{"compound": "monoclinic LiCrSnSe4", "space_group": "P2/m, #10", "system": "transition: Néel", "method": "PBE force theorem, mean field", "mean-field Néel temperature by the force theorem [K]": 153}